DFT results

According to r2SCAN+rVV10, WO2 [Pbcn, no. 60] has a magnetic moment of 0.00 μB/atom.
According to DFT (r2SCAN), the (100) surface of Tb2InGe2 [P4/mbm] (another cut) has a surface energy of 0.87 J/m2.
At the r2SCAN, from the optical spectrum level, hexagonal Pt2Si shows a plasma energy of the free electrons of 3.97 eV.
According to DFT (r2SCAN), Li4Al8Nb3VN16 [P21] has a density of 3.69 g/cm³ and a cohesive energy of 5.56 eV/atom.
At the r2SCAN+U level, YNi2ScO7 [Imma] shows a density of 5.40 g/cm³ and an energy above competing phases of 57 meV/atom.
According to hybrid DFT (HSE06), GeO2 [C2/m, no. 12] has a computed band gap of 4.12 eV. Measurements on GeO2 (rutile, P42/mnm) find a band gap of 4.68 eV.
According to Boltzmann equation in PET-MAD, on a structure that the potential relaxed and DFT didn't, CuPd3O4 [Pnnm] (temperature: 300) has a share of the lattice thermal conductivity that is tunnelling between modes at 300 K by the Boltzmann equation in a learned potential of 1.00 %, a share of the heat-carrying phonons' scattering that is by four-phonon collisions at 300 K by the Boltzmann equation in a learned potential of 8.0 %, a free path beyond which half of the heat is carried at 300 K by the Boltzmann equation in a learned potential of 107.0 nm, a lattice thermal conductivity along a at 300 K by the Boltzmann equation in a learned potential of 32.10 W/(m K), a lattice thermal conductivity along b at 300 K by the Boltzmann equation in a learned potential of 34.31 W/(m K) and a lattice thermal conductivity along c at 300 K by the Boltzmann equation in a learned potential of 38.69 W/(m K).
At the DFT (r2SCAN) level, Fe5AlSi4 [P4/mmm, no. 123] shows a phonon-limited resistivity at 300 K along the best direction in r2SCAN, with any correction for spin-orbit coupling of 3.79 μΩ cm.